Computed values

At the DFT-HSE06 level, an O atom (bonded to 1 Si at 1.60 Å and 1 Hf at 2.00 Å with an angle of 127°; 2.9 Å from the defect's centre; 1.2 Å into the amorphous SiO2 from the interface) at an O vacancy with added N (charge -1; 0.8 Å into the orthorhombic Hf0.5Zr0.5O2 from the interface) in a stack of interface model of orthorhombic Hf₀.₅Zr₀.₅O₂(100) on a-SiO₂ (remark: one small model of the interface; the alloy is an ordered stand-in) shows an IAO-derived net atomic charge q(O) in the ground state of -0.86 e.

At the DFT-HSE06 level, an O atom (bonded to 3 Al at 1.79 to 1.84 Å; 5.2 Å from the defect's centre; 3.1 Å into the amorphous Al2O3 from the interface at the Ga face (0001) of GaN) at an O vacancy (charge +2; 1.1 Å into the amorphous Al2O3 from the interface at the Ga face (0001) of GaN) in a stack of GaN(0001) with an overlayer of Al₂O₃ (remark: one small model of the interface; the glass has partly ordered; includes a wider rearrangement of the stack) shows an IAO-derived net atomic charge q(O) in the ground state of -0.89 e.

At the DFT-HSE06 level, an O atom (bonded to 3 Al at 1.76 to 1.90 Å; 3.4 Å from the defect's centre; 3.4 Å into the amorphous Al2O3 from the interface) at an O vacancy (charge 0; 2.1 Å into the amorphous Al2O3 from the interface) in a stack of amorphous Al₂O₃/amorphous In₃GaZn₂O₈ heterostructure (remark: one small model of the interface) shows an IAO-derived net atomic charge q(O) in the ground state of -0.89 e.

According to HSE06 on HSE06+D3(BJ) geometries, an O atom (bonded to 3 Hf at 1.96 to 2.24 Å; 1.9 Å from the defect's centre; 3.8 Å into the amorphous HfO2 from the interface) at an O vacancy (charge +2; 4.2 Å into the amorphous HfO2 from the interface) in a stack of a-HfO₂/1L-WSe₂ heterostructure (remark: one small model of the interface; atoms move off their sites) has an IAO-derived net atomic charge q(O) in the ground state of -0.72 e.

According to DFT-HSE06, an O atom (bonded to 2 Si at 1.64 Å with an angle of 123°; 5.3 Å from the defect's centre; 3.8 Å into the amorphous SiO2 from the interface) at interstitial H (charge +1; at the interface) in a stack of SiO₂/4H-SiC(112̄0) structure after nitridation (remark: one small model of the interface) has an IAO-derived net atomic charge q(O) in the ground state of -0.91 e.

According to DFT-HSE06, an O atom (bonded to 1 H at 0.99 Å, 2 Zn at 2.00 to 2.09 Å and 1 In at 2.21 Å; bonded to the added H; 3.4 Å into the amorphous InGaZnO4 from the interface) at interstitial H (charge +1; 2.5 Å into the amorphous InGaZnO4 from the interface) in a stack of amorphous SiO₂/amorphous InGaZnO₄ heterostructure (remark: one small model of the interface) has an IAO-derived net atomic charge q(O) in the ground state of -0.98 e.

At the DFT-HSE06 level, an added O atom (bonded to 3 Zr at 2.03 to 2.30 Å; 3.2 Å into the amorphous ZrO2 from the SiO2/ZrO2 interface nearest the channel's lower face) at interstitial O (charge -2; 3.2 Å into the amorphous ZrO2 from the SiO2/ZrO2 interface nearest the channel's lower face) in a stack of film of ZrO₂ on SiO₂-covered Si(001) (remark: one small model of the interface; includes a wider rearrangement of the stack) shows an IAO-derived net atomic charge q(O) in the ground state of -0.83 e.

At the DFT-HSE06 level, an O atom (bonded to 1 Si at 1.63 Å and 2 Zr at 2.20 to 2.26 Å; 4.5 Å from the defect's centre; 0.9 Å into the amorphous ZrO2 from the interface) at an O vacancy (charge 0; 3.1 Å into the amorphous SiO2 from the interface) in a stack of amorphous ZrO₂/amorphous SiO₂ heterostructure (remark: one small model of the interface) shows an IAO-derived net atomic charge q(O) in the ground state of -0.88 e.

According to DFT-HSE06, an O atom (bonded to 2 Si at 1.65 to 1.66 Å with an angle of 137°; 2.9 Å from the defect's centre; 0.4 Å into the Si from the interface) at a Si vacancy (charge +1; spin moment 1 μB; 2.1 Å into the Si from the interface) in a stack of SiO₂-covered Si(001) strained by 1.5% in biaxial compression (remark: one small model of the interface) has an IAO-derived net atomic charge q(O) in the ground state of -0.87 e.